{"formula": "cubic GaAs", "sg": "F-43m", "case": "yttrium replacing gallium at the intrinsic stacking fault on the (111) plane, charge 0, relative to its site in the bulk", "xc": "r2SCAN (VASP)", "remark": "not checked against measurements", "segregation energy in a hexagonally stacked layer 0.4 Å from the fault centre towards the cation face [eV]": -0.199, "relative energy of the site in a hexagonally stacked layer 2.9 Å from the fault centre towards the anion-terminated face [eV]": -0.080, "relative energy of the site with local cubic stacking 3.7 Å from the fault midplane on the cation-face side [eV]": -0.126, "relative energy of the site with local cubic stacking 10.2 Å from the fault midplane on the cation-face side [eV]": -0.002}
{"formula": "hexagonal SiC", "sg": "P63mc", "case": "titanium substituting for silicon at a double Shockley-type stacking fault on (0001), (6,2) in Zhdanov notation,, 4H polytype, Zhdanov numbers counted towards the Si face, charge 0, relative to its cubic site in the bulk", "xc": "PBEsol on rescaled r2SCAN geometries (VASP)", "remark": "not checked against measurements", "site energy at 0.9 Å from the fault center toward the anion face (cubic stacking) [eV]": 0.059, "relative energy of the site with local cubic stacking 1.6 Å from the fault midplane on the cation-face side [eV]": 0.057, "relative energy of the site with local cubic stacking 4.1 Å from the fault midplane on the cation-face side [eV]": 0.055}